Computed values

LiHg2TlSe3S in Cm | r²SCAN | directionally averaged hole effective mass (harmonic mean) 0.200 m₀ | maximum zone-centre phonon frequency ω_max of the modelled cell 365.7 cm^-1 | alloy formation enthalpy from the I-42m parent compounds LiHg2TlS4 and LiHg2TlSe4 1.200 meV/atom
Ba2MgS2Br2 in I4/mmm | PBEsol | directionally averaged hole effective mass (harmonic mean) 0.805 m₀ | Voigt–Reuss–Hill shear modulus 18.95 GPa | Hill Young's modulus EH 49.06 GPa | stiffness matrix element C11 78.87 GPa | stiffness matrix element C12 23.76 GPa